Crystal & Symmetry & System & Theory & Result \\
\hline
delafossite CoO2Pd & - & +1.6% biaxial strain in the (10-10) plane, other dimensions held & r²SCAN+SOC & DOS near EF (about ±0.2 eV) 0.142 states/eV per atom; E_strain 9.413 meV atom⁻¹; mean in-plane stress (negative in compression) 8.855 GPa \\
AgCaCuLa & F-43m & - & HSE & DOS near EF (about ±0.2 eV) 0.723 states/eV per atom; average electron speed at the Fermi level 4.680 10⁵ m/s \\
Ga2LaPdZn & I-4m2 & - & r²SCAN & DOS near EF (about ±0.2 eV) 0.605 states/eV per atom; direction-averaged Drude plasma frequency 5.043 eV; basal-plane Drude plasma energy ħω_p 4.829 eV; c-axis unscreened plasma energy 5.447 eV; orientationally averaged ρλ figure of merit 12.31 10⁻¹⁶ Ω m²; ρλ perpendicular to the c-axis 13.21 10⁻¹⁶ Ω m² \\
θ-TaN & P-6m2 & +1.5% biaxial strain in the (10-10) plane & HSE & DOS near EF (about ±0.2 eV) 0.013 states/eV per atom; E_strain 12.56 meV atom⁻¹; mean in-plane stress (negative in compression) 12.30 GPa \\